MnO3Sb (R3m), -3% equibiaxial strain in (0001), other strain components zero by RPBE => magnetic moment per atom 0.80 μ_B/atom